With LAK on r2SCAN geometries, we obtain for an O atom (bonded to 2 In and 1 Zn at 1.89 to 2.15 Å) in amorphous indium zinc oxide with an atomic In:Zn ratio of 5:1 (defect-free, melt-quenched sample 7) (remark: such values missed their lab check; a learned potential made the glass) a quadrupole coupling C_Q of ¹⁷O of 5.11 MHz.
With r2SCAN ΔSCF on HSE06 geometries, we obtain for an O atom (bonded to 1 H at 0.97 Å and 2 Si at 1.79 to 1.80 Å; bonded to the added H; 0.5 Å into the amorphous SiO2 from the interface) at N on C's site with added H (charge +2; 0.5 Å into the 4H-SiC from the interface) in a stack of SiO2-covered 4H-SiC(11-20) (remark: atoms' shifts narrowly missed their lab check; one small model of the interface) a core-level O 1s binding-energy shift (relative to the same atom without the defect) of 4.37 eV.
With HISS, we obtain for N on O's site near the interface of Al2O3 on Al0.25Ga0.75N(0001) (2.8 Å into the amorphous Al2O3 from interface 1, the Ga face, (0001), of Al0.25Ga0.75N against Al2O3, at a site bonded to 4 Al, Fermi level at the VBM of Al0.25Ga0.75N, against N2 molecules and O2 molecules) (remark: one site in one model; not checked against measurements) a formation energy (charge +3) of 0.97 eV, a formation energy (charge +2) of 1.96 eV, a formation energy (charge 0) of 5.78 eV and a formation energy (charge -1) of 7.18 eV.
With DFT-r2SCAN, we obtain for an ordered alloy with V on 1 of 8 Ti sites in TiN (Fm-3m) (neutral Ti7VN8 cell of symmetry Fm-3m, in tension along [100], other stresses relaxed) a true tensile stress (at 1% tensile strain) of 5.31 GPa, a true tensile stress (at 2.5% tensile strain) of 12.2 GPa, a true tensile stress (at 5% tensile strain) of 21.3 GPa, a true tensile stress (at 7.5% tensile strain) of 27.7 GPa, a true tensile stress (at 10% tensile strain) of 31.7 GPa and a true tensile stress (at 12.5% tensile strain) of 33.6 GPa.